{"compound": "ScSiS₃", "space_group": "R-3", "method": "r2SCAN+D3(BJ)", "mean atomic volume [Å³/atom]": 21}
{"compound": "BiGaCl6", "space_group": "R-3", "method": "DFT-HSE06", "formation energy [eV per atom]": -1.0}
{"compound": "Ga4SbAs3", "space_group": "Cm", "method": "GFN1-xTB (tight binding)", "mean atomic volume [Å³/atom]": 25}
{"compound": "Li₂V₂Se₃S", "space_group": "P3m1", "method": "PBEsol+DMFT", "computed energy gap [eV]": 0.2}
{"compound": "NbCu2CoAl2", "space_group": "Pmma", "system": "+2% uniaxial strain along [010]", "method": "DFT (LDA)", "computed energy gap [eV]": 0.0}
{"compound": "anti-CdI2-type Ti₂O", "system": "+4.5% shear, axes [0001] and [1-100]", "method": "revTPSS", "D(E) averaged from about 0.2 eV below to about 0.2 eV above E_F [states/eV per atom]": 0.359, "average Fermi velocity [10⁵ m/s]": 3.908}
{"compound": "Heusler Co₂FeIn", "method": "MGGAC", "magnetization M [μB per atom]": 1.4}
{"compound": "NiCo₃B₂", "space_group": "Fmm2", "method": "DFT-r2SCAN", "formation energy [eV per atom]": -0.2}
{"compound": "KFeF6", "space_group": "R-3", "method": "vdW-DF-cx", "computed energy gap [eV]": 1.5}
{"compound": "IrNi₃Ge₂", "space_group": "P3m1", "method": "PET-OMat-S (machine-learned potential)", "elastic stiffness c44 [GPa]": 24.92, "VRH Poisson's ratio": 0.420, "polycrystalline longitudinal elastic wave velocity v_l [km s⁻¹]": 4.366, "aggregate shear-wave velocity V_S [km s⁻¹]": 1.620, "Debye characteristic temperature from elastic data [K]": 234.1}
{"compound": "ZrCrSb", "space_group": "Pnma", "method": "DFT-HSE06", "highest spin moment of any atom [μ_B]": 3.664}
{"compound": "KPbTa₂O₆", "space_group": "Fm-3m", "method": "DFT-HSE06", "remark": "doubtful: it includes the strain energy of another functional's geometry", "formation energy [eV per atom]": -2.4}